Calculated properties

Within r2SCAN+rVV10, polar orthorhombic (Pca21) Hf0.5Zr0.5O2 with Pb on 3.12% of the cation sites and compensating vacancies on 1.56% of the O sites (relaxed lattice parameters and positions (zero stress), one Zr16Hf15PbO63 SQS, no configurational averaging) is found to have an effective coordination number of Pb of 6.0, a mean bond length of Pb of 2.423 Å, an effective coordination number of Hf of 6.7, a mean bond length of Hf of 2.129 Å, an effective coordination number of Zr of 6.7 and a mean bond length of Zr of 2.144 Å.